Computed values

Crystal; Symmetry; System; Method; Remark; Result
Ti2Ga; P63/mmc; -; DFT-HSE06; -; calculated Eg 0.0 eV
TaNb2W3C3; P3m1; -; DFT-HSE06; -; electronic density of states near the Fermi level (within about 0.2 eV) 0.284 states/eV per atom
Mg2VI6; P-31m; -; r²SCAN+D3(BJ); -; largest local spin magnetic moment μ_spin 2.781 Bohr magnetons
Pt3Au6ZnHg2; Cmm2; +1% biaxial strain in the (100) plane; DFT-HSE06; -; volume per atom 17 Å^3/atom
Hf2ZrNbN4; P3m1; -; DFT-PBEsol; without LO-TO splitting; highest phonon wavenumber at q = 0 (without LO–TO splitting) 659 1/cm
Cu2CaGeSe4; I-42m; -; DFT-PBEsol; -; "directional harmonic mean hole mass ⟨1/mh*⟩⁻¹ 0.673 m_e; G_VRH 9.60 GPa; E_Hill 27.22 GPa; elastic stiffness coefficient c11 81.82 GPa; elastic stiffness coefficient c12 64.35 GPa"
NbOsSb; F-43m; -; DFT-PBEsol; -; volume per atom 20 Å^3/atom
ordered Si0.5Sn0.5; P-6m2; +0.8% (0001) biaxial strain; B3PW91; -; "calculated minimum direct band gap 0.955 eV; ΔE vs. the undeformed cell 1.508 meV atom⁻¹; mean in-plane normal stress in the tension-positive convention 1.215 GPa"
Ba2Bi2O2Te2S; C2/m; -; DFT-r2SCAN; doubtful; directional harmonic mean hole mass ⟨1/mh*⟩⁻¹ 0.426 m_e
SnGe2S6; C2/c; with the lattice vectors of SnGe2Se6; HSE12; -; calculated minimum direct band gap 3.080 eV
TiIrCuAl; F-43m; -; BLYP; -; enthalpy of formation -0.7 eV/atom
CaTiF6; Fm-3m; -; r²SCAN+D3(BJ)-ATM; -; calculated minimum direct band gap 5.404 eV
SrLaAu2P2; P-3m1; -; DFT (LDA); -; enthalpy of formation -1.0 eV/atom
HfZr2S6; P-31m; -; rVV10; -; volume per atom 23 Å^3/atom
YHBr2; P63/mmc; -; HSE06+D3; -; calculated minimum direct band gap 4.764 eV
CsRb2MgBr5; Immm; -1.5% (100) biaxial strain; DFT (LDA); -; volume per atom 34 Å^3/atom
ordered Ba0.5Sr0.5SnTe2; P2/m; -; DFT-HSE06; -; electron band mass 0.22 m_e
PdNiSn4; P4/mmm; with the lattice vectors of PdAuSn4; DFT-PBEsol; -; "phonon-limited basal-plane resistivity at 300 K 17.09 uOhm cm; c-axis resistivity due to electron-phonon scattering at 300 K 22.12 uOhm cm; electron-phonon coupling constant λ 0.529; conduction-electron mean free path at 300 K 6.899 nm"
Y2Se2Te; Immm; -; DFT-r2SCAN; -; "G_VRH 23.66 GPa; E_Hill 60.00 GPa; Poisson's ratio (Voigt–Reuss–Hill average) 0.268; longitudinal sound velocity vl (polycrystalline) 3.953 km s⁻¹; aggregate shear-wave velocity VS 2.226 km s⁻¹"
CsNO2; Amm2; -; HSEsol; -; calculated Eg 4.2 eV
Na2HgSnSe2S2; C2; -; DFT-PBEsol; -; volume per atom 28 Å^3/atom
Ir5Pt; P4/mmm; -; HSE12s; -; electronic density of states near the Fermi level (within about 0.4 eV) 0.775 states/eV per atom
LiAuP2; Cm; -; TM; -; calculated Eg 0.0 eV
CdAlBiS; R3m; -; MACE-MPA-0+D3(BJ) (machine-learned potential); -; "G_VRH 14.76 GPa; E_Hill 40.73 GPa; elastic stiffness coefficient c11 70.59 GPa; elastic stiffness coefficient c12 43.87 GPa; elastic stiffness coefficient c13 44.13 GPa; elastic stiffness coefficient c33 112.2 GPa"
BaWO3; Pm-3m; -; r²SCAN+rVV10; -; electronic density of states near the Fermi level (within about 0.4 eV) 0.341 states/eV per atom
Hf2ZrCN; R3m; -; SCAN; -; electronic density of states near the Fermi level (within about 0.2 eV) 0.622 states/eV per atom
SrNiRuGe2; I-4m2; -; DFT-r2SCAN; -; ρλ product along [001] 17.79 10⁻¹⁶ Ω m²
BiSbNb2O8; Cm; -; HISS; doubtful: the cell and its end members may not have kept one structure; ΔE_mix vs. Cmc21 BiNbO4 and Cmc21 SbNbO4 10.97 meV atom⁻¹
NbAg4; I4/m; -3% (001) biaxial strain; DFT (LDA); without LO-TO splitting; highest phonon wavenumber at q = 0 (without LO–TO splitting) 218 1/cm
CaIn4Bi2; C2/m; -; PET-MAD-S 1.6 (machine-learned potential); -; enthalpy of formation -0.2 eV/atom
ordered Ba0.25Sr0.5Ca0.25Se; P2/m; -3% [100] uniaxial strain, lateral dimensions fixed; DFT-PBEsol; doubtful: two programs disagree under PBEsol; ΔE vs. the undeformed cell 7.106 meV atom⁻¹
MgHfPtZn; F-43m; at 10 GPa; DFT-PBEsol; -; "electronic density of states near the Fermi level (within about 0.2 eV) 0.413 states/eV per atom; Fermi-surface average of vF 4.153 10⁵ m/s"